DFT-LDA gives NiPt (11-20) (R-3m) (8.0 Å thick) (remark: doubtful: it includes the strain energy of another functional's geometry) a γ_surf of 2.9 J m-2.